Calculations on Nb2Ge (P4/nmm) with r2SCAN yield an average volume per atom of 17.2 Å3/atom. Calculations on Gd3CoAl3Si2 (gadolinium cobalt aluminum silicide) (P-62m, No. 189) with r2SCAN yield an average volume per atom of 19.2 Å3/atom.